Simulation summary

monoclinic KVOBr4 (#5) was studied in r²SCAN+rVV10, where its electron mass within layers equals 2.7 m_e, its electron density of states mass equals 5.2 m_e, its effective density of conduction states at 300 K equals 3e+20 per cm³, its distance to the next conduction band equals 1.10 eV, its hole mass equals 2.8 m_e and its hole mass within layers equals 2.2 m_e.